DFT results

amorphous indium zinc oxide with an atomic In:Zn ratio of 1:2, Zn atom (bonded to 4 O; 3.86 Å from the defect) at an O vacancy (charge +2; the missing O was bonded to 1 In and 3 Zn; nearest metals Zn at 1.9 Å, Zn at 2.3 Å, In at 2.3 Å, Zn at 2.6 Å and Zn at 2.9 Å) / DFT-r2SCAN (remark: not checked against measurements; a learned potential made the glass; without the cell's charged background, about 0.2 eV higher per unit of positive charge; with the core hole its sign may differ) / initial-state Zn 1s binding-energy shift (relative to its element's mean in the defect-free film): 0.31 eV / initial-state Zn 1s binding-energy shift (relative to the same atom without the defect): -0.14 eV
ruthenium monosilicide (RuSi) (Pm3̄m), interstitial Zn (Znᵢ) / PBEsol on r2SCAN geometries (remark: not checked against measurements; it pushes an atom of Si off its site) / solution energy (against bulk Zn): 6.67 eV
interstitial H in a non-crystalline In-Ga-Zn mixed oxide (In:Ga:Zn = 4:1:1 by moles of metal), simulation cell of 174 atoms, sample ID 7 / HSE06 (relaxed in HSE06) + transition-state theory with r2SCAN prefactors (remark: a learned potential made the glass; the activation energy is too high, to judge by measurements; corrected for the glass's own relaxation) / log10 of the defect's diffusivity in cm²/s (charge +1, at 100 °C): -14.1 / log10 of the defect's diffusivity in cm²/s (charge +1, at 200 °C): -11.5 / log10 of the defect's diffusivity in cm²/s (charge +1, at 300 °C): -9.8 / log10 of the defect's diffusivity in cm²/s (charge +1, at 400 °C): -8.7
gas-phase protolysis of the aluminum complex Al(CH₃CH(CH₃)O)(CH₃)(OH) by H₂O to give Al(CH₃CH(CH₃)O)(OH)₂ + CH₄ / PBE0-D3(BJ)//ωB97X-D3(BJ) / reaction enthalpy at 298 K: -124.9 kJ/mol
reaction Si₂H₆* → SiH₃SiH₂* + H* on Ni-terminated δ-Ni₂Si(100) (axes b < a < c) precovered with 5.7 CO per nm², in-plane cell area 1.05 nm² / rev-vdW-DF2 (remark: this method missed its lab check on clean surfaces' barriers; the layer rearranges into a higher form than its reference, and a lower one may exist) / reverse activation barrier from the separately adsorbed products: 0.35 eV
reaction Al(C2H5)3* → Al(C2H5)2* + C2H5* on Al/Ni-terminated NiAl(110) precovered with 3.0 (EtCp) per nm², in-plane cell area 1.64 nm² / rev-vdW-DF2 (remark: this method missed its lab check on clean surfaces' barriers; it may split as it lands) / activation barrier from the adsorbed reactant: 1.56 eV
AlN(0001), with three F for every four top Al atoms, after replacing 6.0 N per nm² by 3 F each, 1.00 nm² cell / r2SCAN+rVV10 (remark: a rebuilt layer, which a real surface needn't reach; the polar slab has an unscreened field) / mean Bader charge before the modification (lifted surface Al bonded to 2 F of the added atoms): 2.52 e / mean Bader charge after the modification (lifted surface Al bonded to 2 F of the added atoms): 2.64 e
AlCl3 adsorbed on Al-terminated Al3Ta(110) precovered with 3.6 N(CH3)2 per nm², 1.4 nm² cell / rev-vdW-DF2 / net Bader charge on the adsorbate: -1.17 e / work function change on adsorption: 0.58 eV / highest harmonic wavenumber of the adsorbate: 433 cm-1